DFT results

formula, system, functional, remark, "common logarithm of the reaction probability per surface collision from the gas phase at 300 °C, layer blocking not included"
conversion of adsorbed (CH3)3CNH2 to adsorbed CH3C(CH2)(CH3)NH2 plus adsorbed hydrogen on Ru(0001) covered beforehand by 1.3 DMBD per nm², "1.59 nm² cell, dmbd: 2,3-dimethylbutadiene", harmonic transition-state theory on optB88-vdW//rev-vdW-DF2, "the same calculation in rev-vdW-DF2 missed its lab check on clean surfaces' barriers; any barrier to entering the layer is left out; may be too fast, as any rise to the separated fragments isn't counted", -0.1